Simulation summary

1. TaNbW2S8, free-standing 2D crystal: MACE-MPA-0 (machine-learned potential) ΔE_mix vs. isostructural 2D NbWS4 and 2D TaWS4 -2.842 meV atom⁻¹